{"formula": "trigonal Sn2InMg2Sr", "sg": "P-3m1, no. 164", "xc": "DFT (r2SCAN)", "reflectance (450 nm) [%]": 65, "reflectance (550 nm) [%]": 67, "reflectance (633 nm) [%]": 66, "reflectance (650 nm) [%]": 65}
{"formula": "BaPdAl", "sg": "P4/nmm", "xc": "r2SCAN+rVV10", "reflectance (450 nm) [%]": 52, "reflectance (550 nm) [%]": 63, "reflectance (633 nm) [%]": 68, "reflectance (650 nm) [%]": 68}
{"formula": "trigonal Al2PtPd3Y2", "sg": "P3m1, no. 156", "xc": "DFT (r2SCAN)", "reflectance (450 nm) [%]": 36, "reflectance (550 nm) [%]": 48, "reflectance (633 nm) [%]": 67, "reflectance (650 nm) [%]": 68}
{"formula": "tetragonal Cu5SiSb", "sg": "P4/mmm, no. 123", "xc": "DFT (r2SCAN)", "reflectance (450 nm) [%]": 53, "reflectance (550 nm) [%]": 40, "reflectance (633 nm) [%]": 33, "reflectance (650 nm) [%]": 33}
{"formula": "tetragonal ZnAu4Sc3", "sg": "P4/mmm, no. 123", "xc": "DFT (r2SCAN)", "reflectance (450 nm) [%]": 43, "reflectance (550 nm) [%]": 51, "reflectance (633 nm) [%]": 53, "reflectance (650 nm) [%]": 53}
{"formula": "Hf6Rh5Ir", "sg": "Immm", "xc": "DFT (r2SCAN)", "reflectance (450 nm) [%]": 32, "reflectance (550 nm) [%]": 33, "reflectance (633 nm) [%]": 58, "reflectance (650 nm) [%]": 61}
{"formula": "tetragonal ZnCu2Ni9", "sg": "P4/mmm, no. 123", "xc": "DFT (r2SCAN)", "reflectance (450 nm) [%]": 59, "reflectance (550 nm) [%]": 64, "reflectance (633 nm) [%]": 67, "reflectance (650 nm) [%]": 67}
{"formula": "CaPd3Pt2", "sg": "P6/mmm", "xc": "DFT (r2SCAN)", "reflectance (450 nm) [%]": 60, "reflectance (550 nm) [%]": 64, "reflectance (633 nm) [%]": 66, "reflectance (650 nm) [%]": 66}